DFT results

[rev-vdW-DF2] pristine (0001) surface of hexagonal La2O3, ordered monolayer of the carboxylic acid C7H6O2 (R-COOH → RCOO* + H*, R = phenyl, H* on a surface anion), molecules packed at 3.74 per nm², 2 to a cell (remark: not checked against measurements; includes a rearrangement of the surface): reaction energy per molecule (from the uncoated surface and the gas, negative if favourable) = -2.16 eV, reaction energy per area (from the uncoated surface and the gas, negative if favourable) = -8.1 eV/nm²
[r²SCAN+rVV10 on rev-vdW-DF2 geometries] bare TiC(100), ordered monolayer of the thiol C4H10S (R-SH → RS* + ½ H2, R = butyl), 4.29 molecules per nm², 2 per cell (remark: not checked against measurements): reaction energy per molecule (from the uncoated surface and the gas, negative if favourable) = -0.94 eV, work function of the uncoated surface = 4.55 eV
[BEEF-vdW on rev-vdW-DF2 geometries] uncoated GaN(10-10) substrate, ordered monolayer of the thiol C6HF5S (R-SH → RS* + H*, R = pentafluorophenyl, H* on a surface anion), molecules packed at 2.43 per nm², 2 to a cell (remark: not checked against measurements): reaction energy per molecule (from the uncoated surface and the gas, negative if favourable) = -2.89 eV
[BEEF-vdW on rev-vdW-DF2 geometries] clean β-Ga2O3(010) slab, ordered monolayer of the alcohol C12H26O (R-OH → RO* + H*, R = dodecyl, H* on a surface anion), molecules packed at 1.46 per nm², 1 to a cell (remark: not checked against measurements; the uncoated surface has a lower, rebuilt form; includes a rearrangement of the surface): reaction energy per molecule (from the uncoated surface and the gas, negative if favourable) = -3.13 eV
[optB88-vdW on rev-vdW-DF2 geometries] uncoated RuO2(110) substrate, ordered monolayer of the amine C8H19N (R-NH2 → RNH2*, R = octyl), molecules packed at 3.4 per nm², 2 to a cell (remark: not checked against measurements; r2SCAN+rVV10's magnetism here may be an artefact; without spin, though the layer may be magnetic): reaction energy per molecule (from the uncoated surface and the gas, negative if favourable) = -2.81 eV
[r²SCAN+rVV10 on rev-vdW-DF2 geometries] adsorbate-free Al(111) surface, ordered monolayer of the alcohol C8H18O (R-OH → RO* + ½ H2, R = octyl), molecules packed at 3.63 per nm², 1 to a cell (remark: not checked against measurements; a thicker slab binds a little more weakly): reaction energy per molecule (from the uncoated surface and the gas, negative if favourable) = -1.73 eV
[rev-vdW-DF2] uncoated NiAl(110) substrate, ordered monolayer of the carboxylic acid C19H38O2 (R-COOH → RCOO* + ½ H2, R = octadecyl), molecules packed at 3.46 per nm², 2 to a cell (remark: not checked against measurements): reaction energy per molecule (from the uncoated surface and the gas, negative if favourable) = -2.94 eV, reaction energy per area (from the uncoated surface and the gas, negative if favourable) = -10.2 eV/nm², work function of the uncoated surface = 4.89 eV
[rev-vdW-DF2] uncoated TiN(100) substrate, ordered monolayer of the carboxylic acid C12H25NO2 (R-COOH → RCOO* + ½ H2, R = 11-aminoundecyl), molecules packed at 4.48 per nm², 2 to a cell (remark: not checked against measurements): reaction energy per molecule (from the uncoated surface and the gas, negative if favourable) = -3.24 eV, reaction energy per area (from the uncoated surface and the gas, negative if favourable) = -14.5 eV/nm², work function of the uncoated surface = 3.19 eV
[rev-vdW-DF2] bare AlN(10-10), ordered monolayer of the sulfonic acid C18H38O3S (R-SO3H → RSO3* + H*, R = octadecyl, H* on a surface anion), 3.24 molecules per nm², 1 per cell (remark: not checked against measurements): reaction energy per molecule (from the uncoated surface and the gas, negative if favourable) = -6.33 eV, reaction energy per area (from the uncoated surface and the gas, negative if favourable) = -20.5 eV/nm²
[optB88-vdW on rev-vdW-DF2 geometries] bare w-ZnO(10-10), ordered monolayer of the thiol C6HF5S (R-SH → RS* + H*, R = pentafluorophenyl, H* on a surface anion), molecules packed at 3.98 per nm², 2 to a cell (remark: not checked against measurements): reaction energy per molecule (from the uncoated surface and the gas, negative if favourable) = -2.40 eV
[rev-vdW-DF2] adsorbate-free Au(111) surface, ordered monolayer of the carboxylic acid C7HF5O2 (R-COOH → RCOO* + ½ H2, R = pentafluorophenyl), molecules packed at 3.92 per nm², 2 to a cell (remark: not checked against measurements; without the herringbone reconstruction): reaction energy per molecule (from the uncoated surface and the gas, negative if favourable) = -0.22 eV, reaction energy per area (from the uncoated surface and the gas, negative if favourable) = -0.9 eV/nm², work function of the uncoated surface = 5.50 eV
[rev-vdW-DF2] bare Rh(111), ordered monolayer of the phosphonic acid C10H6F17O3P (R-PO(OH)2 → RPO3H* + ½ H2, R = 1H,1H,2H,2H-perfluorodecyl), 3.22 molecules per nm², 2 per cell (remark: not checked against measurements): reaction energy per molecule (from the uncoated surface and the gas, negative if favourable) = -1.98 eV, reaction energy per area (from the uncoated surface and the gas, negative if favourable) = -6.4 eV/nm², work function of the uncoated surface = 5.46 eV
[rev-vdW-DF2] bare Ni(111), ordered monolayer of the thiol C6H6S (R-SH → RS* + ½ H2, R = phenyl), 4.81 molecules per nm², 2 per cell (remark: not checked against measurements): reaction energy per molecule (from the uncoated surface and the gas, negative if favourable) = -1.90 eV, reaction energy per area (from the uncoated surface and the gas, negative if favourable) = -9.1 eV/nm², work function of the uncoated surface = 5.36 eV
[rev-vdW-DF2] bare anatase TiO2(101) slab, ordered monolayer of C6H6O (R-OH → RO* + H*, R = phenyl, H* on a surface anion), molecules packed at 3.45 per nm², 2 to a cell (remark: not checked against measurements): reaction energy per molecule (from the uncoated surface and the gas, negative if favourable) = -1.27 eV, reaction energy per area (from the uncoated surface and the gas, negative if favourable) = -4.4 eV/nm²
[optB88-vdW on rev-vdW-DF2 geometries] H:Ge(100)-(2×1) with one Ge–H bond per dimer atom, ordered monolayer of the alkene C13H26O (Ge-H* + R-CH=CH2 → Ge-CH2CH2R*, R = 11-hydroxyundecyl), molecules packed at 3.13 per nm², 1 to a cell (remark: not checked against measurements): reaction energy per molecule (from the uncoated surface and the gas, negative if favourable) = -2.74 eV
[rev-vdW-DF2] bare MgO(100), ordered monolayer of the thiol C12H26S (R-SH → RS* + H*, R = dodecyl, H* on a surface anion), 3.25 molecules per nm², 2 per cell (remark: not checked against measurements; protons moved, so the layer isn't quite the equation's product): reaction energy per molecule (from the uncoated surface and the gas, negative if favourable) = -1.47 eV, reaction energy per area (from the uncoated surface and the gas, negative if favourable) = -4.8 eV/nm²
[optB88-vdW on rev-vdW-DF2 geometries] adsorbate-free Nb(110) surface, ordered monolayer of the carboxylic acid C9H18O2 (R-COOH → RCOO* + ½ H2, R = octyl), molecules packed at 5.21 per nm², 2 to a cell (remark: not checked against measurements; a carboxylate has bent over, and binds through its carbon too): reaction energy per molecule (from the uncoated surface and the gas, negative if favourable) = -3.87 eV
[optB88-vdW on rev-vdW-DF2 geometries] bare Ir(111), ordered monolayer of the thiol C6H6S (R-SH → RS* + ½ H2, R = phenyl), 3.93 molecules per nm², 2 per cell (remark: not checked against measurements; a thicker slab probably binds a little more strongly): reaction energy per molecule (from the uncoated surface and the gas, negative if favourable) = -1.97 eV
[optB88-vdW on rev-vdW-DF2 geometries] rutile SnO2, clean (110) surface, ordered monolayer of the phosphonic acid C6H6F9O3P (R-PO(OH)2 → RPO3H* + H*, R = 1H,1H,2H,2H-perfluorohexyl, H* on a surface anion), molecules packed at 3.11 per nm², 2 to a cell (remark: not checked against measurements; sensitive to the slab's thickness; a proton has passed between the heads, so the equation gives their average form): reaction energy per molecule (from the uncoated surface and the gas, negative if favourable) = -4.01 eV
[rev-vdW-DF2] bare Ti(0001), ordered monolayer of the phosphonic acid C18H39O3P (R-PO(OH)2 → RPO3H* + ½ H2, R = octadecyl), 4.49 molecules per nm², 1 per cell (remark: not checked against measurements; r2SCAN+rVV10's magnetism here may be an artefact; without spin, though the layer may be magnetic): reaction energy per molecule (from the uncoated surface and the gas, negative if favourable) = -5.27 eV, reaction energy per area (from the uncoated surface and the gas, negative if favourable) = -23.7 eV/nm²
[BEEF-vdW on rev-vdW-DF2 geometries] adsorbate-free Pt(111) surface, ordered monolayer of the phosphonic acid C11H25O4P (R-PO(OH)2 → RPO3H* + ½ H2, R = 11-hydroxyundecyl), molecules packed at 5 per nm², 1 to a cell (remark: not checked against measurements; includes a rearrangement of the surface): reaction energy per molecule (from the uncoated surface and the gas, negative if favourable) = -0.87 eV